At the LAK on r2SCAN geometries level, an In atom (neighbours O at 2.04, 2.12, 2.12, 2.14 and 2.29 Å; nearest metal Zn at 2.97 Å; 4.86 Å from the defect) at an O vacancy (charge +1; the missing O was bonded to 3 In and 1 Ga; nearest metals In at 2.1 Å, In at 2.3 Å, Ga at 2.3 Å, In at 2.5 Å and Ga at 3.4 Å) in amorphous-phase InGaZnO4 (remark: not checked against measurements; a learned potential made the glass; it may ionize in a larger cell; the isotropic part lacks core polarization; this form is never the stable one in HSE06) shows an isotropic part of the ¹¹⁵In hyperfine tensor of 186 MHz, a ¹¹⁵In HFCC (smallest-magnitude principal component) of 185 MHz, a principal hyperfine parameter A_ii of ¹¹⁵In (second largest in magnitude) of 185 MHz and a largest-magnitude principal value of the ¹¹⁵In hyperfine tensor of 190 MHz.